First-principles data

With r²SCAN, we obtain for Mn₉O₈Cl₂ [R-3m] a ρ_calc of 4.91 g/cm3, a decomposition energy (negative if stable) of 74 meV/atom and an atomization energy per atom of 4.65 eV/atom. With GGA-PBE, we obtain for alpha-pentatantalum trisilicide a ρ_calc of 12.81 g/cm3, a decomposition energy (negative if stable) of -57 meV/atom, an atomization energy per atom of 7.41 eV/atom and a DOS at E_F of 0.37 per eV per atom. As measured, it has a density of 13.1 g/cm³ (α). With r²SCAN, we obtain for HgCs₂F₄ [I4/mmm] a ρ_calc of 5.75 g/cm3, a decomposition energy (negative if stable) of -20 meV/atom and an atomization energy per atom of 3.17 eV/atom. With r²SCAN+rVV10, we obtain for K₂CoC₂O₆ [I-42d] a ρ_calc of 2.81 g/cm3, a decomposition energy (negative if stable) of 89 meV/atom and an atomization energy per atom of 5.20 eV/atom. Calculations on AuRbBr₃Cl [C2] with r²SCAN+rVV10 yield a ρ_calc of 4.95 g/cm3 and an atomization energy per atom of 2.68 eV/atom. As measured, AuRbBr3Cl (phase not stated) has a density of 4.7 g/cm³ (pycnometry). With r²SCAN+rVV10, we obtain for chromium arsenate [I4₁md] a ρ_calc of 5.56 g/cm3, a decomposition energy (negative if stable) of 6 meV/atom and an atomization energy per atom of 4.88 eV/atom. With r²SCAN+rVV10, we obtain for PtAc₆I₁₀ [P-1] a ρ_calc of 6.06 g/cm3, a decomposition energy (negative if stable) of 39 meV/atom and an atomization energy per atom of 4.16 eV/atom. With r²SCAN+rVV10, we obtain for BiTlCs₂F₆ [Fm-3m] a ρ_calc of 5.76 g/cm3, a decomposition energy (negative if stable) of 41 meV/atom and an atomization energy per atom of 3.81 eV/atom. With r²SCAN, we obtain for ordered SmMg₅.₅Zn₁.₅ [P4/mmm] a ρ_calc of 3.60 g/cm3, a decomposition energy (negative if stable) of 69 meV/atom and a DOS at E_F of 0.49 per eV per atom. With r²SCAN+rVV10, we obtain for AgBiSBr2 [Cmcm] a ρ_calc of 6.54 g/cm3, a decomposition energy (negative if stable) of -3 meV/atom and an atomization energy per atom of 2.92 eV/atom. With r²SCAN+U, we obtain for CoNiLa₂O₆ [R-3] a ρ_calc of 7.12 g/cm3 and a decomposition energy (negative if stable) of -15 meV/atom. With r²SCAN+U, we obtain for ScMnO₃ [P2₁/c] a ρ_calc of 4.66 g/cm3. Measurements on ScMnO3 (hexagonal, LuMnO3 type, P63cm) find a density of 4.48 g/cm³ (X-ray).